First-principles data

PBEsol+U predicts that Eu2BN2Br (R-3m) has a strongest infrared line of 1728 cm-1, a strongest infrared line's intensity of 2090 km/mol, a total infrared intensity of 3569 km/mol and a highest polar longitudinal frequency of 1783 cm-1.
r2SCAN+rVV10 and r2SCAN gives In4AsP3 (P-43m) a strongest infrared line of 301 cm-1, a strongest infrared line's intensity of 2417 km/mol, a total infrared intensity of 2874 km/mol and a highest polar longitudinal frequency of 333 cm-1.
r2SCAN and HSE06 gives MgZn2MnS4 (I-42m) a strongest infrared line of 271 cm-1, a strongest infrared line's intensity of 996 km/mol, a total infrared intensity of 2395 km/mol and a highest polar longitudinal frequency of 393 cm-1.
DFT (r2SCAN) predicts that Sr2PdHfO6 (P21/c) has a strongest infrared line of 570 cm-1, a strongest infrared line's intensity of 2421 km/mol, a total infrared intensity of 11996 km/mol and a highest polar longitudinal frequency of 736 cm-1.
r2SCAN and HSE06 predicts that InB4O7 (Pmn21) has a strongest infrared line of 739 cm-1, a strongest infrared line's intensity of 1755 km/mol, a total infrared intensity of 13072 km/mol and a highest polar longitudinal frequency of 1320 cm-1.
r2SCAN+rVV10 and r2SCAN predicts that lithium guanidinate (CH4LiN3) (P21/c) has a strongest infrared line of 3155 cm-1, a strongest infrared line's intensity of 856 km/mol, a total infrared intensity of 5095 km/mol and a highest polar longitudinal frequency of 3472 cm-1.
DFT (r2SCAN) gives AgZn2GaO4 (I-42m) a strongest infrared line of 432 cm-1, a strongest infrared line's intensity of 1714 km/mol, a total infrared intensity of 4124 km/mol and a highest polar longitudinal frequency of 664 cm-1.
DFT (r2SCAN) predicts that Ca2ZnWO6 (C2/m) has a strongest infrared line of 324 cm-1, a strongest infrared line's intensity of 1401 km/mol, a total infrared intensity of 10747 km/mol and a highest polar longitudinal frequency of 777 cm-1.
DFT (r2SCAN) gives LaAsO4 (I41/a) a strongest infrared line of 775 cm-1, a strongest infrared line's intensity of 1769 km/mol, a total infrared intensity of 4494 km/mol and a highest polar longitudinal frequency of 882 cm-1.
r2SCAN+rVV10 and r2SCAN gives ZnIn2Se2S2 (P1) a strongest infrared line of 292 cm-1, a strongest infrared line's intensity of 372 km/mol, a total infrared intensity of 1722 km/mol and a highest polar longitudinal frequency of 340 cm-1.
DFT (r2SCAN) predicts that CaNb2O3(PO4)2 (C2/c) has a strongest infrared line of 783 cm-1, a strongest infrared line's intensity of 3940 km/mol, a total infrared intensity of 27477 km/mol and a highest polar longitudinal frequency of 1196 cm-1.
r2SCAN+U and HSE06 predicts that Er2Mn2O7 pyrochlore has a strongest infrared line of 450 cm-1, a strongest infrared line's intensity of 7456 km/mol, a total infrared intensity of 12273 km/mol and a highest polar longitudinal frequency of 714 cm-1.